Calculated properties

crystal  symmetry  case  functional  remark  result
SiO2 (amorphous, free surface OH: 1.4 nm⁻²)  -  etch step (*O)2SiF2 + HF(g) → (*O)SiF3 + *OH (HF breaking the Si-O back bond; once the site has reacted with 1 HF), at the silicon atom that originally has 1.58 and 1.58 Å Si-F bonds and 1.59 and 1.60 Å Si-O bonds, losing the 1.60 Å bond, 1.45 nm² per cell  HSE06-D3(BJ)//r2SCAN+rVV10  one patch of a glass that a learned potential made; one site of one small amorphous model; the surface is metastable, as it has a lower form  theoretical pre-reaction bandgap of the thin slab with surface states 7.01 eV; slab HOMO energy vs. vacuum before the reaction step -9.08 eV; vacuum-referenced lowest unoccupied eigenvalue of the slab prior to the step -2.07 eV; theoretical electronic band gap of the thin slab in the transition structure, with surface states included 6.98 eV; theoretical band gap of the thin slab with adsorbed products, including surface states 7.09 eV
gaseous B(SiMe3)Cl2  -  name: dichloro(trimethylsilyl)borane  r2SCAN-D4//ωB97X-D3(BJ)  not checked against measurements  vertical IE 9.24 eV; IE_ad 8.48 eV; EA_v 0.33 eV; adiabatic electron affinity (EA_a) 0.75 eV; VDE of the anion 1.25 eV
Ga vacancy near the interface of Al2O3 on GaN(0001)  -  1.6 Å into the GaN from interface 2, the N face, (000-1), of GaN against Al2O3, at a site bonded to 4 N, Fermi level at the VBM of GaN, against α-Ga  DFT (r2SCAN)  one site in one model; not converged with the cell's size; not checked against measurements  defect formation energy in charge state -3 11.63 eV
atomic S on the Al-terminated RuAl(100) surface  -  1.4 S atoms/nm², most stable site  rev-vdW-DF2  this method missed its lab check on pure metals  E_ads(S) vs. H2S(g) − H2(g) (exothermic if < 0) -1.89 eV
bare Ru(0001)  -  reaction Ru(cymene)(chd) → C16H21Ru* + H* (by C-H scission; Ru(cymene)(chd) = (1,3-cyclohexadiene)(p-cymene)ruthenium) at a full inhibitor layer of bis(dimethylamino)dimethylsilane (bound by SiMe2(NMe2)2 → SiC6H17N2* + ½ H2; 1.9 per nm²), 1.57 nm² cell  optB88-vdW//r2SCAN+rVV10  not checked against measurements; the inhibitors move aside, over an unknown barrier  final-state energy with products adsorbed, relative to reactants at infinite separation 0.76 eV
the gas-phase dissociative electron attachment e⁻ + GeH(OMe)3 → GeH(OMe)2⁻ + OCH3  -  -  ωB97M-V//ωB97X-D3(BJ)  not checked against measurements  E_th (thermochemical, 0 K) 1.67 eV
reaction Al(CH3)(Cp)* → Al(Cp)* + CH3* on Al-terminated Al3Ti(110)  -  -  RPBE//rev-vdW-DF2  -  forward activation barrier from the adsorbed reactant 0.09 eV
amorphous InGaZnO4 of low density (5.53 g/cm³)  -  Zn atom (neighbours O at 1.93, 1.95 and 1.95 Å; nearest metal Ga at 2.70 Å; 2.26 Å from the defect) at an O vacancy (charge +1; the missing O was bonded to 2 Ga and 3 Zn; nearest metals Ga at 1.6 Å, Zn at 2.3 Å, Zn at 2.4 Å, Ga at 2.4 Å and Zn at 2.4 Å)  HSE06 on r2SCAN geometries  not checked against measurements; a learned potential made the glass; the isotropic part lacks core polarization; this form is never the stable one in HSE06  isotropic part of the ⁶⁷Zn hyperfine interaction 5.7 MHz; principal ⁶⁷Zn hyperfine coupling constant of smallest magnitude 1.1 MHz; principal ⁶⁷Zn hyperfine coupling constant of intermediate magnitude 4.8 MHz; principal ⁶⁷Zn hyperfine coupling constant of largest magnitude 11.2 MHz
rutile TiO2 with 1 Dy_Ti and 1 H_i per 8-f.u. cell  -  relaxed to zero stress, lowest-energy configuration sampled, SG P1  r2SCAN+rVV10  not checked against measurements  Dy-site ECoN 6; maximum Dy displacement from the ideal position 0.11 Å; maximum O displacement from the ideal position 0.33 Å; avg. bond distance for H 0.978 Å; shortest nearest-neighbour bond length at H sites 0.978 Å; H-site ECoN 1
amorphous In-Ga-Zn oxide (In:Ga:Zn = 5:1:3)  -  O atom (bonded to 4 In; 2.50 Å from the defect) at interstitial H (charge -1; as H on metal; nearest metals In at 2.0 Å, In at 2.1 Å, In at 2.3 Å, Zn at 2.8 Å and Ga at 3.4 Å)  LAK on r2SCAN geometries  such values missed their lab check; a learned potential made the glass; usually not the lowest form at this charge  nuclear quadrupole coupling constant C_Q of ¹⁷O -2.03 MHz
Al  Fm-3m  oxygen hopping between interstitial positions, H2O and H2 partial pressures of 1 bar each, dilute-solution approximation, compound formation neglected  r2SCAN + harmonic transition-state theory  this method missed its lab check on diffusivities; beyond the dilute limit, so only a formal value  log₁₀ of the permeability Φ (atoms m⁻¹ s⁻¹) at 100 °C 20.7; log₁₀ of the permeability Φ (atoms m⁻¹ s⁻¹) at 400 °C 20.9; log₁₀ of the permeability Φ (atoms m⁻¹ s⁻¹) at 800 °C 21.1
CuAl2  I4/mcm  H_i-O_i defect pair, θ phase, 96-site supercell, H–O distance 4.39 Å, no common host neighbours, H coordinated by 2 Al and O by 4 Al  RPBE on rescaled r2SCAN geometries  not checked against measurements  binding energy of the complex (positive if association is favoured) 0.029 eV
clean (111) facet of Rh  -  reaction BuSH → C4H9S* + H* (by C-H scission; BuSH = butanethiol), 0.99 nm² supercell  rev-vdW-DF2//r2SCAN+rVV10  r2SCAN+rVV10 missed its lab check on barriers; a lower path may exist; its electronic state is in doubt; r2SCAN+rVV10's magnetism here may be an artefact  activation barrier relative to the adsorbed state 0.69 eV; E_TS − E(separated reactants) -0.96 eV
amorphous SiO2 with one OH group per six Si atoms (Si36O75H6 model)  -  one He atom, lowest-energy solute site in one amorphous cell, centred 2.94 Å from the nearest atom of the solute-free host, minimum solute–host separation r(He–O) = 2.96 Å  rev-vdW-DF2 on r2SCAN+rVV10 geometries  not checked against measurements; the glass is a bond-switching model  energy of solution from the gas phase (negative if energetically favourable) -0.05 eV
isolated neutral Cu–Zr atom pair  -  lowest electronic state found, relative to the separated-atom limit  scalar-relativistic Hartree-Fock  not checked against measurements  interaction energy ΔE_int at 2 Å 2.521 eV; interaction energy ΔE_int at 2.2 Å 1.073 eV
free-standing (-111) slab of monoclinic (P21/c) ZrO2 with 5 cation layers  -  adsorbate density 1 HCl/44 Å² on each face  r2SCAN+rVV10  not checked against measurements  cation sublattice layer spacing L1–L2 (L1 at the surface, both faces averaged) 3.142 Å; cation sublattice layer spacing L2–L3 (L1 at the surface, both faces averaged) 3.162 Å